## half-monolayer (2×1) phase of O in triply coordinated sites on Mo(110), surface Mo atom (bonded to O, H and 10 Mo, and to F of the adsorbate; 1.2 Å below the adsorbate-free surface's top heavy atom) beside reacted HF (split into F (on Mo) and H (on Mo)), adsorbed at a surface density of 0.89 × 10¹⁴ per cm²
r2SCAN on r2SCAN+rVV10 geometries results
remark: other products may be lower
ground-state QTAIM charge of Mo: 0.65 e
atoms-in-molecules (AIM) charge on Mo with the core vacancy present and its charge counted: 0.21 e